Calculated properties

Al0.625Ga0.375N/Al0.9375Ga0.0625N on Al0.9375Ga0.0625N(10−10) | HSE06 + SOC (remark: this method failed a lab check: barrier for holes) | E$_{v}$(Al$_{0.625}$Ga$_{0.375}$N) - E$_{v}$(Al$_{0.9375}$Ga$_{0.0625}$N): 0.321 eV
bilayer with TeO$_{2}$ on top of ZrNI | HSE06 with r²SCAN's spin-orbit shift | calculated E$_{g}$(ZrNI): 1.168 eV | calculated E$_{g}$(TeO$_{2}$): 3.665 eV
Si(111) covered by Cr$_{3}$Si, with As segregated at the interface | r²SCAN | specific interface energy γ$_{i}$: 1.43 J/m²
Ni(001) coating on Sr-terminated SrHfO$_{3}$(010) | r²SCAN+rVV10 | interfacial separation: 2.28 Å
AgMg(110) coating on Ta$_{2}$C(01$\bar{1}$2) | r²SCAN+rVV10 | work of separation (WoS): 2.55 J/m² | metal–substrate work of adhesion W$_{a}$ (not exceeding 2σ_metal): 2.18 J/m² | contact angle θ: 0 ° | interfacial separation: 1.97 Å
tetragonal ZnSiAs$_{2}$(100) with a tetragonal AlGaAs$_{2}$(001) [zincblende (100)] overlayer, lattice match 4 | r²SCAN+rVV10 (remark: not checked against measurements) | E$_{v}$(AlGaAs$_{2}$) - E$_{v}$(ZnSiAs$_{2}$): -0.16 eV | E$_{c}$(AlGaAs$_{2}$) - E$_{c}$(ZnSiAs$_{2}$): -0.11 eV
tetragonal AgGaS$_{2}$(110) with a cubic Si(110) overlayer | r²SCAN+rVV10 with dielectric-dependent hybrid r²SCAN band edges (remark: this method missed its lab check) | E$_{v}$(Si) - E$_{v}$(AgGaS$_{2}$): 1.30 eV | E$_{c}$(Si) - E$_{c}$(AgGaS$_{2}$): -0.24 eV
CdZnTe$_{2}$(001) covered by PdGe | r²SCAN with HSE06 band edges (remark: this method failed a lab check: a barrier's change between two contacts on one III–V crystal; this method failed a lab check: a barrier's change between two nitrides or other such compounds on Si or Ge) | electron Schottky barrier: 0.67 eV | hole Schottky barrier: 0.81 eV
Ga$_{0.8125}$Al$_{0.1875}$N/Al$_{0.6875}$In$_{0.3125}$N, pseudomorphic on GaN(0001) | HSE06 + SOC | E$_{c}$(Al0.6875In0.3125N) - E$_{c}$(Ga0.8125Al0.1875N): -0.419 eV | calculated E$_{g}$(Ga0.8125Al0.1875N): 3.572 eV
BiScO$_{3}$/Sr$_{0.5}$Ba$_{0.5}$TiO$_{3}$, pseudomorphic on BiScO$_{3}$(001) | a dielectric-dependent hybrid + SOC (remark: this method failed a lab check: barrier for electrons) | E$_{c}$(Sr0.5Ba0.5TiO3) - E$_{c}$(BiScO3): -0.855 eV
fcc Co(100)/rhombohedral ScBO$_{3}$(10$\bar{1}$4) interface | r²SCAN+rVV10 (remark: this method failed a lab check: work of separation) | work of interfacial separation: 1.11 J/m²
amorphous Hf$_{0.8}$Al$_{0.2}$O$_{1.9}$ on top of 1L MoSe$_{2}$ | r²SCAN (remark: a learned potential made the glass; this method failed its lab check) | gate insulator density ρ$_{ins}$: 7.823 g/cm3 | high-frequency dielectric constant of the insulator: 3.777